First-principles data

compound & space group & system & theory & remark & result \\
\hline
La$_{2}$Rh & R$\bar{3}$m & - & revTPSS & - & density of states within about 0.2 eV of the Fermi energy 1.078 states/eV per atom; ⟨v$_{F}$⟩ 3.319 10⁵ m/s \\
Lu2S2Te & P-3m1 & - & LDA & - & electron band mass 0.34 m0 \\
ordered TiS$_{1.75}$Te$_{0.25}$ & R3m & - & GGA-PBEsol & - & Voigt–Reuss–Hill shear modulus 26.76 GPa; modulus of elasticity (Hill average) 68.28 GPa; elastic modulus C$_{11}$ 80.38 GPa; elastic modulus C$_{12}$ 32.26 GPa; elastic modulus C$_{13}$ 33.03 GPa; elastic modulus C$_{33}$ 101.5 GPa \\
Nb$_{2}$PtS$_{4}$Se$_{2}$ & P3m1 & - & HSE06+D3(BJ) & - & density of states within about 0.2 eV of the Fermi energy 0.381 states/eV per atom; Voigt–Reuss–Hill shear modulus 38.47 GPa; modulus of elasticity (Hill average) 94.21 GPa; elastic modulus C$_{11}$ 166.9 GPa; elastic modulus C$_{12}$ 49.29 GPa; elastic modulus C$_{13}$ 22.36 GPa \\
Cu$_{4}$TiSe$_{4}$ & I$\bar{4}$2m & - & GGA-PBEsol & - & softest optical mode frequency at q = 0 (negative if unstable) 67.93 cm-1; ε$_{∞}$ (isotropic average) 11.24; lattice thermal conductivity κ$_{⊥}$ (normal to c) at 300 K 4.078 W/(m·K); n$_{∞}$ (orientational average) 3.353 \\
CuAgGeS$_{2}$Te & Cm & - & GGA-PBEsol & - & Voigt–Reuss–Hill shear modulus 22.72 GPa; modulus of elasticity (Hill average) 61.18 GPa; Poisson's ratio (Hill) 0.346; longitudinal sound velocity v$_{l}$ (polycrystalline) 4.219 km s⁻¹; isotropic aggregate V$_{S}$ 2.046 km s⁻¹ \\
Ga$_{7}$N$_{3}$Sb$_{4}$ & R3 & - & PET-OMat-S (machine-learned potential) & - & elastic modulus C$_{44}$ 30.03 GPa; highest phonon frequency at q = 0 for the cell used in the calculation 474.4 cm-1; Poisson's ratio (Hill) 0.268; longitudinal sound velocity v$_{l}$ (polycrystalline) 4.524 km s⁻¹; isotropic aggregate V$_{S}$ 2.549 km s⁻¹; Debye characteristic temperature from elastic data 309.8 K \\
CsSrAlI6 & P312 & - & r²SCAN & - & ε$_{∞}$ (isotropic average) 3.038; n$_{∞}$ (orientational average) 1.743; refractive index difference n$_{e}$ − n$_{o}$ -0.110 \\
TiIr2Ga & P4/mmm & - & GGA-PBEsol & - & mass density 14.69 g/cm^3; nearest-neighbor distance averaged over all atoms 2.640 Å; a-axis length 2.898 Å; lattice constant c 6.755 Å; mean distance d$_{avg}$ of the 12 nearest atoms from the Ti site 2.757 Å \\
Er3InN & Pm-3m & - & HSE & - & total magnetic moment per atom 1.84 Bohr magnetons per atom \\
Y$_{2}$ZnFe$_{3}$ & R$\bar{3}$m & - & MS1 & - & total magnetic moment per atom 0.83 Bohr magnetons per atom \\
ScZrNi$_{4}$Ga$_{2}$ & P$\bar{6}$m2 & keeping the LaZrNi$_{4}$Ga$_{2}$ lattice & r²SCAN & - & density of states within about 0.2 eV of the Fermi energy 0.664 states/eV per atom \\
ordered WSe$_{0.25}$Te$_{1.75}$ & Cm & uniaxial [001] strain of +1.6% & r²SCAN & - & theoretical energy band gap 0.82 eV \\
KSrRhF$_{6}$ & P312 & - & r²SCAN-L & - & cell volume per atom 16.6 Å^3/atom \\
ordered Sc$_{0.2}$Al$_{0.4}$Ga$_{0.4}$N & R3m & - & GGA-PBEsol & - & softest optical mode frequency at q = 0 (negative if unstable) 75.61 cm-1; ε$_{∞}$ (isotropic average) 5.750; n$_{∞}$ (orientational average) 2.398; refractive index difference n$_{e}$ − n$_{o}$ -0.066 \\
Mg$_{2}$GaBiO$_{6}$ & R3 & - & HSE & without LO-TO splitting & highest-frequency Γ mode without LO–TO splitting 666 cm-1 \\